First-principles data

Within DFT-PBEsol, the Σ35 (513)[11-2] symmetric tilt grain boundary in fcc Cu (remark: the same calculation in r2SCAN missed its lab check) is found to have a grain boundary energy of 0.828 J/m².